{"formula": "rhombohedral elemental bismuth(11-20) surface", "case": "slab thickness = 13.8 Å", "xc": "DFT-PBEsol", "remark": "doubtful: it includes the strain energy of another functional's geometry", "specific surface energy [J/m2]": 0.48, "experiment": "Bi (phase not stated): mean surface energy = 0.55 J/m² (523 K, approximate value)"}
{"formula": "triclinic As₂Sb₂Se₂STe₃", "sg": "P-1", "xc": "PBE+D3(BJ)", "excess enthalpy over a mechanical mixture of C2/m As₂Sb₂S₃Te₃ and C2/m As₂Sb₂Se₃Te₃ [meV atom⁻¹]": 3.760}
{"formula": "trigonal Zn₃Si₂GeN₆(10-10) surface", "sg": "P31m", "case": "slab thickness = 9.4 Å", "xc": "r2SCAN+D3(BJ)", "CBM depth below vacuum [eV]": 4.29}
{"formula": "Ga2AlAs3", "sg": "Cmc21", "case": "(110) surface, 11.8 Å film", "xc": "HSE06@PBE", "theoretical direct gap Eg,dir [eV]": 2.088}
{"formula": "monoclinic HgMg₅S₄Se₂", "sg": "Cm", "xc": "r2SCAN+D4", "directionally averaged hole effective mass (harmonic mean) [mₑ]": 0.621}
{"formula": "alpha-dilithium oxide(1 1 1) surface", "case": "slab thickness = 5.3 Å", "xc": "RPBE", "specific surface energy [J/m2]": 0.53}
{"formula": "wurtzite beryllium selenide(11-20) surface", "sg": "P6₃mc", "case": "slab thickness = 11.0 Å", "xc": "rSCAN", "remark": "doubtful: it includes the strain energy of another functional's geometry", "specific surface energy [J/m2]": 0.49}
{"formula": "orthorhombic Ta₂VNbO₁₀", "sg": "Amm2", "xc": "SCAN", "effective mass of electrons [mₑ]": 1.38}
{"formula": "orthorhombic MnFeNi₂", "sg": "Pmmm", "xc": "DFT-PBE", "ΔHf [eV/atom]": -0.01}
{"formula": "tetragonal BaPbTi₂O₆", "sg": "I4mm", "xc": "DFT-HSE06", "remark": "doubtful: it includes the strain energy of another functional's geometry", "excess enthalpy over a mechanical mixture of P4mm BaTiO₃ and P4mm PbTiO₃ [meV atom⁻¹]": 3.381}
{"formula": "monoclinic Ti₃GeO₈", "sg": "P2/m", "case": "neutral titanium monovacancy (site 2 of 2), 48-atom supercell", "xc": "DFT-PBE", "theoretical E_gap (HOMO-LUMO) [eV]": 0.000}
{"formula": "rhombohedral B₂NP(11-20) surface", "sg": "R3m", "case": "slab thickness = 4.3 Å", "xc": "DFT (LDA)", "remark": "doubtful: it includes the strain energy of another functional's geometry", "specific surface energy [J/m2]": 1.30}
{"formula": "vacancy-ordered double perovskite cesium hexachlorotellurate(IV)", "sg": "Fm-3m", "case": "bismuth replacing tellurium, on 1 of 4 sublattice sites", "xc": "DFT-r2SCAN", "substitution energy [eV]": -0.63}
{"formula": "Sn2BiSb3Te8", "sg": "Pm", "case": "sheet, 1 layer", "xc": "rev-vdW-DF2", "ΔHf [eV/atom]": -0.15}
{"formula": "HfZrTiN3", "sg": "P3m1", "case": "(11-20) surface, 4.7 Å film", "xc": "DFT-PBEsol", "specific surface energy [J/m2]": 3.02}
{"formula": "hexagonal NbWSe₄", "sg": "P-6m2", "xc": "vdW-DF2", "D(E) averaged from about 0.4 eV below to about 0.4 eV above EF [states/eV per atom]": 0.418}
{"formula": "GeAsSe", "sg": "Pnna", "xc": "revPBE+D3(BJ)", "remark": "doubtful: it includes the strain energy of another functional's geometry", "ΔHf [eV/atom]": -0.11}
{"formula": "tetragonal HfTi₃(1 1 0) surface", "sg": "P4/mmm", "case": "slab thickness = 6.4 Å", "xc": "DFT-PBE", "D(E) averaged from about 0.2 eV below to about 0.2 eV above EF [states/eV per atom]": 2.160}
{"formula": "Ge5SiN8", "sg": "R-3m", "xc": "DFT-PBEsol", "theoretical band gap [eV]": 2.13}
{"formula": "hexagonal cadmium(II) telluride(10-10) surface", "case": "slab thickness = 4.0 Å", "xc": "DFT-PBEsol", "remark": "doubtful: it includes the strain energy of another functional's geometry", "specific surface energy [J/m2]": 0.29}
{"formula": "monoclinic WMoReS₆", "sg": "Cm", "case": "freestanding sheet, 1-layer", "xc": "r2SCAN+D3(BJ)", "electron work function [eV]": 4.32}
{"formula": "Mo4AlCP2", "sg": "P-3m1", "case": "neutral Mo vacancy (next to 3 P), 32-atom cell", "xc": "DFT-PBE", "D(E) averaged from about 0.4 eV below to about 0.4 eV above EF [states/eV per atom]": 0.678}
{"formula": "SnSi3", "sg": "P3m1", "case": "(11-20) surface, 6.0 Å film, hydrogen-capped", "xc": "DFT-PBEsol", "CBM depth below vacuum [eV]": 3.11}
{"formula": "tetragonal Ti₄NbN₅(1 0 0) surface", "sg": "I4/m", "case": "slab thickness = 6.8 Å", "xc": "DFT-PBE", "electron work function [eV]": 2.99}